Calculated properties

The (11-20) face of Rb₂MgFeH₆ in P-3m1 (11.9 Å film) was studied in LAK, where its valence band maximum below the vacuum level equals 2.67 eV.